DFT results

compound	symmetry	case	theory	remark	result
YMn6Ge6	P6/mmm, no. 191	substitutional As on the Ge site (AsGe) (site 2 of 3), 16.7% As doping	rVV10	-	D(E) averaged from about 0.4 eV below to about 0.4 eV above E$_F$ 0.581 states/eV per atom; spin polarisation in the vicinity of the Fermi level -4.01 %; net spin magnetization integrated over the cell 11.35 μB; maximum local spin moment 2.021 μB
ZrTa$_2$WC$_4$	R3m, no. 160	-	PBEsol	-	D(E) averaged from about 0.2 eV below to about 0.2 eV above E$_F$ 0.312 states/eV per atom; G$_{Hill}$ 215.2 GPa; Hill Young's modulus E$_H$ 529.4 GPa; C$_{11}$ 597.0 GPa; C$_{12}$ 171.7 GPa; C$_{13}$ 210.4 GPa
ordered In$_{0.5}$Ga$_{0.5}$S$_{0.5}$Se$_{0.5}$	C2/m, no. 12	neutral O at an interstitial site, supercell of 24 atoms	HSE06+D3(BJ)	-	theoretical maximum gap around the Fermi energy 1.957 eV; theoretical energy gap between occupied and unoccupied states 1.957 eV
(010) NbWMo$_2$ surface	Immm, no. 71	slab thickness = 9.0 Å	r²SCAN+rVV10	-	surface formation energy 3.29 J m-2
tungsten diphosphide (WP$_2$)	Cmc2$_1$, no. 36	Bi-on-W substitution, 1-in-12 replacement	HSE06	-	D(E) averaged from about 0.4 eV below to about 0.4 eV above E$_F$ 0.159 states/eV per atom
(110) La$_2$AgCu surface	Pmc2$_1$, no. 26	slab thickness = 3.7 Å	BEEF-vdW	doubtful: it includes the strain energy of another functional's geometry	surface formation energy 0.98 J m-2
Ta$_6$Ga$_5$	P6$_3$/mmc, no. 194	Cd-on-Ga substitution (next to 8 Ta), 1-in-20 replacement	PBEsol	-	D(E) averaged from about 0.4 eV below to about 0.4 eV above E$_F$ 0.468 states/eV per atom
GaB$_3$N$_3$P	P3m1, no. 156	S-on-N substitution (next to 1 B), 3.7% S doping	r2SCAN	-	lattice parameter a 2.909 Å; lattice parameter c 9.712 Å; average distance from the impurity site to its closest neighbour 1.851 Å; relative variation of the volume per atom 2.032 %